Simulation summary

Cd2Sn2Sb3P in C2 by r2SCAN+rVV10 => mean Bader basin volume (Cd) 25.1 Å³, mean Bader basin volume (Sn) 28.5 Å³, mean Bader basin volume (Sb) 39.2 Å³, mean Bader basin volume (P) 29.7 Å³
Ti4NbN5 in C2/m, no. 12 by r2SCAN => mean Bader basin volume (Ti) 7.7 Å³, mean Bader basin volume (Nb) 10.8 Å³, mean Bader basin volume (N) 11.1 Å³
MnZr4Te8 in C2/m, no. 12 by r2SCAN+rVV10 => states at Fermi level with spin-orbit coupling 0.35 per eV per atom
Y6SbS4 in Cmcm, no. 63 by r2SCAN => states at the Fermi level 0.56 per eV per atom
ordered Ni3Sb0.5As0.5 in P4/mmm, no. 123 by r2SCAN => electrons per atom (filled shells, Ni 3d) 8.9, band centre from the Fermi level (filled shells, Ni 3d) -2.08 eV, electrons per atom (filled shells, Sb 5s) 1.6, band centre from the Fermi level (filled shells, Sb 5s) -11.14 eV, electrons per atom (filled shells, Sb 5p) 3.5, band centre from the Fermi level (filled shells, Sb 5p) -5.55 eV
MgGa2SiAs4 in I-42m, no. 121 by r2SCAN => distance to the next valence band 0.03 eV
Mg2Ir2Si in Immm, no. 71 by r2SCAN => permittivity at 633 nm (ε1) -2.5, permittivity at 633 nm (ε2) 9.9
Hf2RhIr in Cmcm by r2SCAN => energy of formation -0.98 eV/atom